{"formula": "AlTi3N4", "sg": "Pm-3m", "case": "dilute Se solute", "xc": "r²SCAN", "heat of solution of Se on N's site [eV]": 2.78, "heat of solution of Se on N's site at saturation [eV]": 4.39, "change of volume by one atom of Se on N's site [Å³]": 16.5}